Calculated properties

compound & space group & case & method & remark & result \\
\hline
O(2×2)/Ru(0001) surface with hcp-site O at 1/4 ML coverage & - & surface Ru atom (bonded to 9 Ru, and to N of the adsorbate; 1.1 Å below the adsorbate-free surface's top heavy atom; one of 2 alike) beside intact adsorbed Sn(NMe2)4, surface concentration Γ = 0.99 nm⁻² & PBEsol ΔSCF on r2SCAN+rVV10 geometries & its lab check passed, but had no case like this; at best metastable, as a reacted form is lower; a bond of the surface opens & core-level Ru 3d5/2 binding energy (from the Fermi level, calibrated to one measured line) 279.82 eV; core-level Ru 3d5/2 binding-energy shift (relative to the substrate's own line) -0.17 eV \\
H interstitial (H_i) near the interface, m-HfO₂(001) on a-SiO₂ & - & 3.2 Å from interface 2 in a-SiO₂, bonded to 1 O for q = +1 and to 1 Si for q = -1 & HSE06 & one site in one model; its depth differs with its charge; this method missed its lab check; includes rebonding & mass-weighted displacement ΔQ between the charge states (+1/-1) 12.0 amu^½ Å \\
amorphous In-Ga-Zn-O (In:Ga:Zn = 1:3:2) & - & Zn atom (bonded to 4 O; 3.86 Å from the defect) at interstitial H (charge -1; as a hydroxyl; nearest metals Zn at 2.6 Å, In at 2.6 Å, In at 2.7 Å, Ga at 3.0 Å and Ga at 3.1 Å) & LAK on r2SCAN geometries & such values missed their lab check; a learned potential made the glass; metals trap two of the electrons, and in HSE06 such forms are almost never as stable as charge +1; the sign means little, as η is near 1 & quadrupole coupling C_Q of ⁶⁷Zn 9.7 MHz \\
amorphous In-Ga-Zn-O (In:Ga:Zn = 3:1:1) & - & O atom (bonded to 2 In and 1 Ga; to 3 In and 1 Ga without the defect; 3.34 Å from the defect) at an O vacancy (charge +2; the missing O was bonded to 2 In and 1 Ga; nearest metals Ga at 1.9 Å, In at 2.2 Å, In at 2.2 Å, In at 3.4 Å and In at 3.8 Å) & r2SCAN & not checked against measurements; a learned potential made the glass; includes a lasting rearrangement of the glass; without the cell's charged background, about 0.2 eV higher per unit of positive charge; with the core hole its sign may differ & initial-state O 1s binding-energy shift (relative to its element's mean in the defect-free film) 0.34 eV; initial-state O 1s binding-energy shift (relative to the same atom without the defect) -0.22 eV \\
In solute atom at the Σ3 (112) symmetric tilt grain boundary about [11̄0] in fcc Cu & - & area per solute atom of 0.63 nm² & PBEsol & only its sign in r2SCAN was checked against measurements & Rice-Wang change in the work of separation per solute atom (negative if embrittling) (solute left where the cleavage finds it) -0.47 eV \\
surface-bound SiH₂N(CH₃)₂ on (210)-oriented HfSi (silicon termination, axial lengths b < c < a) & - & - & r2SCAN+rVV10//rev-vdW-DF2 & the same calculation in rev-vdW-DF2 missed its lab check & formation energy (against CH4(g), NH3(g), SiH4(g) and H2(g)) -0.04 eV \\
gas-phase ion-pair formation e⁻ + AlCl2(NMe2) → AlCl2⁻ + NMe2⁺ + e⁻ & - & - & PBE0-D3(BJ)//ωB97X-D3(BJ) & not checked against measurements; a ground state's spin is unsure; the ion is taken intact, though it has a lower isomer & thermochemical threshold energy at 0 K 10.24 eV \\
alpha-AlF3 & R-3c & interstitial B & r2SCAN with HSE06 band edges & a lower state may be missing; the host's gap may be too narrow & transition level above valence band (+1/0) 6.21 eV; transition level below conduction band (+1/0) 4.30 eV; transition level above valence band (0/-1) 8.18 eV; transition level below conduction band (0/-1) 2.34 eV \\
polar orthorhombic (Pca21) ZrO2 with Al on 6.25% of the cation sites, Gd on 6.25% of the cation sites and compensating vacancies on 3.12% of the O sites & - & stress-free, one quasi-random Zr28Al2Gd2O62 cell & HSE06 & a more distorted form of the stress-free polar phase is lower & mean static permittivity (at fixed strain) 25.9; static permittivity along the long axis a (at fixed strain) 19.9; static permittivity along b (at fixed strain) 28.0; static permittivity along the polar axis c (at fixed strain) 29.8 \\
SF₄Br⁻ + F dissociation channel of electron attachment to an isolated SF₅Br molecule & - & - & B2GP-PLYP-D3(BJ)//ωB97X-D3(BJ) & not checked against measurements & thermochemical threshold energy at 0 K -0.69 eV \\
free pair of neutral manganese and strontium atoms & - & lowest-energy spin-unrestricted solution found & scalar-relativistic CCSD(T) & unlike r2SCAN's & net number of unpaired spins (0.35 Å apart) 1 \\
a-Al₂O₃ between two TiN(001) contacts (5.2 extra O/nm²) & - & added O atom (bonded to 1 Al at 1.87 Å and 2 Ti at 1.88 to 2.10 Å; 2.1 Å into the amorphous Al2O3 from the electrode's outer plane) at interstitial O (2.1 Å into the amorphous Al2O3 from the electrode's outer plane) in a stack & LAK ΔSCF on r2SCAN geometries & atoms' shifts narrowly missed their lab check; one small model of the interface; the stack has a lower, rebuilt form; includes a wider rearrangement of the stack; atoms move off their sites; the shift's zero is unsure by a few tenths of an eV & core-level O 1s binding-energy shift (relative to the mean line 3 to 5.5 Å from the metal in the amorphous Al2O3 without the defect) 0.10 eV \\
the aqueous cleavage of the Ge-H bond of GeH(GeH3)(OH)-H (a cluster model of germanium) by F⁻ & - & 3 further explicit waters, etchant at 1 mol/L, associative path & r2SCAN-D4/SMD//B3LYP-D4 & this method missed its lab check; no saddle was found, so a constrained structure stands in for it & Gibbs energy of the second transition state relative to the separated reactants (Ge-H breaks, 25 °C) 135.6 kJ/mol \\
bond-breaking attack of water aided by ethylenediamine on the Si–Si bond of the Si model cluster SiH₂(SiH₃)-SiH₃ in aqueous solution & - & plus 3 explicit H2O, etchant conc. 1 M, proceeding associatively & ωB97M-V/SMD//B3LYP-D4 & this method missed its lab check & electronic energy of the reactant complex relative to the separated reactants -24.7 kJ/mol; electronic energy of the first transition state relative to the separated reactants (Si-O forms and H transfer) 16.9 kJ/mol; electronic energy of the first intermediate relative to the separated reactants (adduct) 0.1 kJ/mol; electronic energy of the second transition state relative to the separated reactants (Si-Si breaks) 16.1 kJ/mol; electronic energy of the second intermediate relative to the separated reactants (with the bond broken and a new group on the center) 8.3 kJ/mol; electronic energy of the third transition state relative to the separated reactants (H transfer) 12.3 kJ/mol \\
α-Al₂O₃ & R3̄c & Ge_Al–V_Al, charge +1, spin 3/2, about C3 symmetry, nucleus: Al with 6 O at 1.84 to 1.99 Å, 1.87 Å from the atom with the most spin, mean of 3 alike & HSE06 & a state with opposed spins is lower; the ground state is unsure & quadrupole coupling eQVzz/h of ²⁷Al -2.04 MHz; field-gradient asymmetry η 0.36; net spin on the atom (in its Voronoi cell) -0.005 electrons; net s spin on the atom (in its PAW sphere) -0.002 electrons; net p spin on the atom (in its PAW sphere) -0.004 electrons \\
Si vacancy near the interface of SiO2 on 4H-SiC(11-20) & - & 5.3 Å into the 4H-SiC from interface 2, at a site bonded to 4 C, Fermi level at the VBM of 4H-SiC, against Si & HSE06 & one site in one model; not checked against measurements & formation energy (charge -1) 9.37 eV; formation energy (charge -2) 11.76 eV; formation energy (charge -3) 14.61 eV; formation energy (charge -4) 17.92 eV \\
isolated slab with 8 metal-atom layers built from bulk ferroelectric Pca21 HfO₂ in the (101) orientation & - & polarized along c, with OH⁻ and H⁺ bound to the positive and negative surfaces respectively, each at a coverage of 1 per 36 Å² & r2SCAN+rVV10 & not checked against measurements & change from the bulk in the spacing between cation layers 1 and 2 (counted from the polarization's positive face) -9.6 %; change from the bulk in the spacing between cation layers 2 and 3 (counted from the polarization's positive face) 1.3 %; change from the bulk in the spacing between cation layers 3 and 4 (counted from the polarization's positive face) 0.1 %; change from the bulk in the spacing between cation layers 4 and 5 (counted from the polarization's positive face) 0.4 %; change from the bulk in the spacing between cation layers 5 and 6 (counted from the polarization's positive face) -1.8 %; change from the bulk in the spacing between cation layers 6 and 7 (counted from the polarization's positive face) 5.4 % \\
gas-phase reaction HfCp2Cl2 → HfCpCl2 + Cp & - & - & a collision-limit estimate on ωB97M(2)//PBE0-D3(BJ) & not checked against measurements & log10 of an upper bound on the high-pressure rate constant in s⁻¹ (200 °C) -23.4; log10 of an upper bound on the high-pressure rate constant in s⁻¹ (300 °C) -15.7; log10 of an upper bound on the high-pressure rate constant in s⁻¹ (400 °C) -10.3 \\
methylated a-SiO₂ (SiOCH model) with 2.8 Si-CH₃ and 1.4 OH per nm² & - & reaction [C4H10O3Si]H* + RuO4 → [C4H10O3Si]ORuO2(OH)* at a full inhibitor layer of butyltrihydroxysilane (bound by Si(nBu)(OH)3 → SiC4H11O3* + H*; 2.8 per nm²), 1.45 nm² surface unit cell & r2SCAN+rVV10 & not checked against measurements; one patch of a glass that a learned potential made; the slab may have a lower form & reaction energy (from the separated reactants to the adsorbed products) -1.06 eV \\
saturated AlN(101̄0) with one Al–NH₂ bond per topmost Al and one N–H bond per topmost N & - & band of the skeletal bend at CH2 bonded to C and N (mixed with the antisymmetric Hf-N stretch of N bonded to two C and Hf; skeletal bend at N bonded to two C and Hf; one mode per cell) at the reacting site after the step N-H* + Hf(NEtMe)4 → N-Hf(NEtMe)3* + HNEtMe, 0.9 nm² supercell & rev-vdW-DF2 & the product may have lower forms & harmonic wavenumber 404 cm-1 \\
Al(C₂H₅)F₂* on Al-terminated Al₃Ta(110) & - & - & detailed balance with unit sticking on r2SCAN+rVV10//rev-vdW-DF2 & the same calculation in rev-vdW-DF2 missed its lab check on binding energies & log10 of the desorption rate constant in s⁻¹ (200 °C) -7.4; log10 of the desorption rate constant in s⁻¹ (300 °C) -2.9; log10 of the desorption rate constant in s⁻¹ (400 °C) 0.1 \\
wurtzite GaN with Zn on 12.5% of the cation sites and compensating vacancies on 4.17% of the N sites & - & stress-free, one quasi-random Ga42Zn6N46 cell, uniform polarization reversal through the layered hexagonal structure & r2SCAN & not checked against measurements & switching barrier 418.2 meV per formula unit; energy of the reversed state relative to the start, with the dopants left in place 17.9 meV per formula unit \\
free pair of neutral carbon and zinc atoms & - & lowest-energy state found, zero impact parameter, as a function of c.m. collision energy & scalar-relativistic Hartree-Fock & not checked against measurements & distance of closest approach (at 1 eV) 1.588 Å; distance of closest approach (at 3 eV) 1.461 Å; distance of closest approach (at 10 eV) 1.249 Å; distance of closest approach (at 30 eV) 0.996 Å; distance of closest approach (at 100 eV) 0.728 Å; distance of closest approach (at 300 eV) 0.535 Å \\
amorphous ternary oxide containing indium and zinc in a mole ratio of 1 to 3 & - & O atom (bonded to 1 In and 2 Zn; 3.25 Å from the defect) at an O vacancy holding one H (charge +1; as H on metal; the missing O was bonded to 2 In and 2 Zn; nearest metals Zn at 1.8 Å, In at 2.2 Å, In at 2.4 Å, Zn at 2.6 Å and Zn at 3.0 Å) & HSE06 on r2SCAN geometries & such values missed their lab check; a learned potential made the glass & quadrupole coupling C_Q of ¹⁷O 3.54 MHz \\
the reaction IrF* → Ir* + F* on Ir(111) precovered with 3.9 CO per nm² & - & 1.03 nm² cell & RPBE//rev-vdW-DF2 & this method puts whole depositions too far uphill & reaction energy (each species adsorbed separately) 1.56 eV \\
free pair of neutral silicon and bismuth atoms & - & lowest state found, E(AB) − E(A) − E(B) & scalar-relativistic MP2 & not checked against measurements; lacks spin-orbit coupling, which matters here & interaction energy (1 Å apart) 145.5 eV; interaction energy (1.1 Å apart) 94.76 eV; interaction energy (1.2 Å apart) 62.71 eV; interaction energy (1.3 Å apart) 41.68 eV; interaction energy (1.4 Å apart) 27.42 eV; interaction energy (1.5 Å apart) 17.56 eV \\
zinc-blende InAs & F-43m & Zr on In's site & HSE06 & this method missed its lab check & highest stable charge 1 e; lowest stable charge 0.00 e \\
Rh8Zn5B4 & Cmmm & r2SCAN structure, axes c < a < b & PBEsol & - & mean Fermi velocity 5.52 ×10⁵ m/s \\
β-Si₃N₄(0001) surface with 6.0 NH₂/nm² and 6.0 NH/nm² & - & reaction Ru(chd)(CO)3 → Ru(chd)(CO)2* + CO (neutral ligand's displacement; chd = 1,3-cyclohexadiene), surface cell area 1.50 nm² & transition-state theory on rev-vdW-DF2//r2SCAN+rVV10 & not checked against measurements; a lower path may exist & log10 of the rate constant of crossing the barrier in s⁻¹ (from the adsorbed state, 100 °C) -7.3; log10 of the rate constant of crossing the barrier in s⁻¹ (from the adsorbed state, 200 °C) -2.9; log10 of the rate constant of crossing the barrier in s⁻¹ (from the adsorbed state, 300 °C) -0.1; log10 of the rate constant of crossing the barrier in s⁻¹ (from the adsorbed state, 400 °C) 1.9 \\
loss of one O atom from adsorbed CFO to the Mo(110) surface, leaving CF* and O* & - & - & harmonic transition-state theory on r2SCAN+rVV10//rev-vdW-DF2 & the same calculation in rev-vdW-DF2 missed its lab check on barriers & log10 of the forward rate constant in s⁻¹ (200 °C) 9.0; log10 of the forward rate constant in s⁻¹ (300 °C) 9.7; log10 of the forward rate constant in s⁻¹ (400 °C) 10.2; log10 of the backward rate constant in s⁻¹ (300 °C, per site at unit coverages) -4.5 \\
zinc-blende GaAs & F4̄3m & V_As–V_Ga, charge +1, spin 1/2, about Cs symmetry, nucleus: As with 4 Ga at 2.45 to 2.47 Å, 4.08 Å from the atom with the most spin, mean of 2 alike & r2SCAN on HSE06 geometries & sensitive to the k-mesh & quadrupole coupling eQVzz/h of ⁷⁵As 15.4 MHz; net spin on the atom (in its Voronoi cell) 0.045 electrons \\
an adatom of Au on free-standing monolayer 1T-SnSe2 & - & - & r2SCAN+rVV10 & depends on the cell's size; such values missed their lab check & transition level above valence band (0/-1) 1.19 eV; transition level below conduction band (0/-1) -0.08 eV; transition level relative to the vacuum level (0/-1) -5.15 eV \\